Simulation summary

Al3Ti [I4/mmm], Ni_Ti center, Δμi ≤ 0 and vacancy E_f ≥ 0 as the only bounds on the rich limits, no limits from other compounds; RPBE on r²SCAN geometries (remark: not checked against measurements); heat of solution of bulk nickel at the Ti-rich limit: 1.13 eV; heat of solution of bulk nickel at the Al-rich limit: -0.42 eV
ScAl3 [Pm-3m], La_Al center, Δμi ≤ 0 and vacancy E_f ≥ 0 as the only bounds on the rich limits, no limits from other compounds; r2SCAN (remark: not checked against measurements); heat of solution of bulk lanthanum at the Al-rich limit: 3.07 eV; heat of solution of bulk lanthanum at the Sc-rich limit: 2.41 eV
extra La atom in OSG (SiCOH) with a methyl group on every Si, charge state 0, averaged over the lowest-energy site in each cell; HSE06 on r²SCAN geometries (remark: not checked against measurements; the glass is a bond-switching model); solution energy relative to a free lanthanum atom: -2.51 eV
TaC [Fm-3m], interstitial Ni; RPBE on r²SCAN geometries (remark: not checked against measurements); dissolution energy of Ni, referenced to bulk Ni: 4.67 eV
TaSi2 [P6222], interstitial Pt; RPBE on r²SCAN geometries (remark: not checked against measurements); dissolution energy of Pt, referenced to bulk Pt: 2.53 eV
V2N [P-31m], Cu_V center, Δμi ≤ 0 and vacancy E_f ≥ 0 as the only bounds on the rich limits, no limits from other compounds; RPBE on r²SCAN geometries (remark: not checked against measurements); heat of solution of bulk copper at the V-rich limit: 2.63 eV; heat of solution of bulk copper at the N-rich limit: 1.35 eV
Y_i in amorphous W2N, largest-void insertion with ionic relaxation, mean of the per-site values; PBEsol on r²SCAN geometries (remark: not checked against measurements; a learned potential made the glass; the glass settled further at some sites); dissolution energy relative to bulk Y: -1.85 eV
In_i in amorphous Al2O3, q = +3, midgap Fermi level, mean over the most stable site in each supercell; r2SCAN (remark: not checked against measurements; a learned potential made the glass); dissolution energy relative to bulk In: 2.29 eV; solution energy relative to a free indium atom: -0.11 eV
Si28B6P4O75 model of BPSG with three B and two P for every 14 Si, one He atom, most favorable site in one cell, center to nearest glass atom 3.08 Å before insertion, shortest contact after insertion 3.08 Å for He–O; r²SCAN on r²SCAN+rVV10 geometries (remark: not checked against measurements; the glass is a bond-switching model); solution energy (relative to the free gas, negative if bound): -0.01 eV
an extra Ru atom in amorphous HfO2, charge -1, Fermi level at mid-gap, mean over cells' lowest sites; DD-PBE0 on r²SCAN geometries (remark: not checked against measurements; a learned potential made the glass; the glass settled further in some cells); solution energy relative to a free ruthenium atom: -0.83 eV
Nb2N [P-31m], interstitial Si; PBEsol on r²SCAN geometries (remark: not checked against measurements; a lower, disordered structure isn't counted; it pushes an atom of N off its site); dissolution energy of Si, referenced to bulk Si: 3.26 eV
a-SiO2 (1 OH per 6 Si, Si36O75H6 supercell), one CO molecule, lowest-energy solute site in one amorphous cell, centred 3 Å from the nearest atom of the solute-free host, minimum solute–host separation r(O–O) = 3.06 Å; PBE0-D3(BJ) on r²SCAN+rVV10 geometries (remark: not checked against measurements; the glass is a bond-switching model); solution energy (relative to the free gas, negative if bound): -0.26 eV
amorphous Si42C10O64 cell representing H-free SiOC with 9 at.% C, one CO molecule, most favorable site in one cell, center to nearest glass atom 3.15 Å before insertion, shortest contact after insertion 2.96 Å for C–O; r²SCAN+rVV10 (remark: not checked against measurements; the glass is a bond-switching model; for the intact gas, which may also react with the glass); solution energy (relative to the free gas, negative if bound): -0.32 eV; zero-point vibrational energy (ZPVE) correction to the solution energy: 0.03 eV
AlRu [Pm-3m], V_Al–O complex, O coordinated by 2 Al and 2 Ru, one Ru displaced from its site onto the Al sublattice, vacancy formation energy included, O from H2O with H2 as by-product, removed Al referenced to elemental Al; r²SCAN+rVV10 on rescaled r²SCAN geometries (remark: not checked against measurements); energy of solution ΔE_sol (ZPE not included): 4.53 eV; solution energy with zero-point vibrational energy (ZPVE) evaluated at the r2SCAN level: 4.29 eV
NiAl [Pm-3m], B trapped at a vacancy of Al, B next to 8 Ni and 6 Al, including the vacancy's formation, B taken from B2H6 with release of H2, removed Al referred to the pure element; PBEsol on rescaled r²SCAN geometries (remark: not checked against measurements); energy of solution ΔE_sol (ZPE not included): 2.17 eV; solution energy with zero-point vibrational energy (ZPVE) evaluated at the r2SCAN level: 1.78 eV
Si22C22O33H66 model of organosilicate glass (SiCOH) with a methyl-to-silicon ratio of 1, one N2 molecule, most favorable site in one cell, center to nearest glass atom 2.29 Å before insertion, shortest contact after insertion 2.69 Å for N–H; r²SCAN+rVV10 (remark: not checked against measurements; the glass is a bond-switching model); solution energy (relative to the free gas, negative if bound): -0.19 eV; zero-point vibrational energy (ZPVE) correction to the solution energy: 0.02 eV
Mo3Si [Pm-3n], H_i center, energetically preferred site, H with 4 neighboring Mo, referenced to H2 gas; r2SCAN (remark: not checked against measurements); energy of solution ΔE_sol (ZPE not included): 1.03 eV; ZPE-corrected solution energy: 1.17 eV
Fe_i in amorphous SiO2, q = -1, midgap Fermi level, mean over the most stable site in each supercell; r2SCAN (remark: not checked against measurements; a learned potential made the glass); dissolution energy relative to bulk Fe: 5.23 eV; solution energy relative to a free iron atom: 0.60 eV
an extra Nb atom in amorphous Ti37Al27C36, relaxed from the largest voids, mean over sites; r2SCAN (remark: not checked against measurements; a learned potential made the glass); dissolution energy relative to bulk Nb: 0.03 eV
Al2O3 (amorphous), one He atom, most favorable site in one cell, center to nearest glass atom 2.59 Å before insertion, shortest contact after insertion 2.63 Å for He–O; r²SCAN+rVV10 (remark: not checked against measurements; a learned potential made the glass); solution energy (relative to the free gas, negative if bound): 0.05 eV; zero-point vibrational energy (ZPVE) correction to the solution energy: 0.04 eV
additional copper atom in an amorphous Si-rich SiN:H matrix with 13 atomic percent hydrogen, q = -1, midgap Fermi level, mean over the most stable site in each supercell; r2SCAN (remark: not checked against measurements; the glass is a bond-switching model; the guest binds to a flaw of the glass in some cells); dissolution energy relative to bulk Cu: 1.77 eV; solution energy relative to a free copper atom: -2.13 eV
organosilica glass (SiCOH) with Si:CH3 = 3:2 (model composition Si27C18O45H54), one H2O molecule, most favorable site in one cell, center to nearest glass atom 2.75 Å before insertion, shortest contact after insertion 2.10 Å for H–O; r²SCAN on r²SCAN+rVV10 geometries (remark: not checked against measurements; the glass is a bond-switching model); solution energy (relative to the free gas, negative if bound): -0.43 eV
RuSi [Pm-3m], F_i center, most favorable site, F coordination: 1 Si, host Si off-lattice, F reference: F2(g); r²SCAN+rVV10 on rescaled r²SCAN geometries (remark: not checked against measurements); energy of solution ΔE_sol (ZPE not included): 2.33 eV; solution energy with zero-point vibrational energy (ZPVE) evaluated at the r2SCAN level: 2.38 eV
Ta2N [P-31m], O trapped at a vacancy of Ta, O next to 5 Ta and 2 N, including the vacancy's formation, O taken from O2 gas, removed Ta referred to the pure element; r²SCAN+rVV10 on rescaled r²SCAN geometries (remark: not checked against measurements); energy of solution ΔE_sol (ZPE not included): -0.81 eV; solution energy with zero-point vibrational energy (ZPVE) evaluated at the r2SCAN level: -0.77 eV